First-principles data

Crystal & Case & Method & Remark & Result \\
\hline
TiN(001)/m-HfO$_2$(010)/TiN(001) (+7.5 O/nm²) & Ti atom (bonded to 5 N at 2.00 to 2.17 Å; 2.2 Å from the defect's centre; 4.5 Å into the electrode from the electrode's outer plane) at an N vacancy (4.4 Å into the electrode from the electrode's outer plane) in a stack & r²SCAN ΔSCF & atoms' shifts narrowly missed their lab check; one small model of the interface & XPS binding-energy shift of Ti 2p from the same atom's defect-free value -0.19 eV \\
baddeleyite-type HfO$_2$ & substitutional titanium on the hafnium site next to the nitrogen interstitial (Ti$_\text{Hf}$–N$_\text{i}$), charge +1, atom: Ti with 1 N at 2.01 Å and 7 O at 2.04 to 2.17 Å, part of the defect & HSE06 ΔSCF on r²SCAN geometries & such values missed their lab check, which had only other elements & ΔE$_B$(Ti 2p) relative to Ti_Hf (q = 0) -0.54 eV \\